{"compound": "bare TiN(100)", "system": "dicarbonyl(methylcyclopentadienyl)(nitrosyl)molybdenum adsorbed on a full inhibitor layer of aniline (bound by aniline → C6H6N* + ½ H2; 4.5 per nm²), less one molecule per cell,, 1.78 nm² cell", "method": "r²SCAN+rVV10", "remark": "its electronic state is in doubt", "shortest distance from the molecule's O to an inhibitor's H [Å]": 2.51, "height of the precursor's Mo above the undisturbed layer's top heavy atom [Å]": 2.2, "net Bader charge of the adsorbed molecule [e]": -0.03}
{"compound": "bare W(110) slab", "system": "WF6 adsorbed on a full inhibitor layer of butanethiol (bound by BuSH → C4H9S* + ½ H2; 6.1 per nm²), less one molecule per cell,, 1.48 nm² slab cell, gas phase at 10 Pa", "method": "transition-state theory on r²SCAN+rVV10", "remark": "not checked against measurements; the inhibitors move aside, over an unknown barrier; the reference layer relaxed to a lower form; with estimated vibrations", "log10 of the equilibrium fractional coverage by the intact molecule, ignoring reactions (400 °C)": -0.1}
{"compound": "a-HfO2 slab with 6.7 surface OH per nm²", "system": "reaction O-H* + Hf(NMe2)4 → O-Hf(NMe2)3* + HNMe2 (Hf(NMe2)4 = tetrakis(dimethylamido)hafnium) at a full inhibitor layer of 1,2,4-triazole (bound by triazole + OH* → C2H2N3* + H2O; 4.2 per nm²), less one molecule per cell,, simulation cell cross-section 1.19 nm²", "method": "r²SCAN+rVV10", "remark": "not checked against measurements; one patch of a glass that a learned potential made; the top may be a constrained point on the way into the layer", "transition-state energy (relative to the separated reactants) [eV]": -0.54, "activation barrier (from the adsorbed state) [eV]": 0.69, "shift of the transition-state energy by the inhibitor (inhibited less uninhibited surface, each at its best site) [eV]": 1.52}
{"compound": "bare Ru(0001) slab", "system": "reaction Cu(dmap)2 → C10H23CuN2O2* + H* (by C-H scission; Cu(dmap)2 = bis(1-dimethylamino-2-propoxo)copper), simulation cell cross-section 1.57 nm²", "method": "r²SCAN+rVV10", "remark": "not checked against measurements; other bonds change too", "reaction energy (from the separated reactants to the adsorbed products) [eV]": -4.97}
{"compound": "α-cristobalite SiO2(101) with 4.9 single silanols per nm²", "system": "Mo(CO)6 adsorbed, 1.63 nm² cell, gas at 10 Pa", "method": "transition-state theory on rev-vdW-DF2//r²SCAN+rVV10", "remark": "not checked against measurements", "log10 of the equilibrium fractional coverage by the intact molecule, ignoring reactions (250 °C)": -9.5}
{"compound": "bare Cu(111) slab", "system": "bis(2,4-dimethylpentadienyl)ruthenium adsorbed, simulation cell cross-section 1.48 nm²", "method": "rev-vdW-DF2//r²SCAN+rVV10", "remark": "this method missed its lab check on desorption", "molecular adsorption energy (negative if bound) [eV]": -0.84}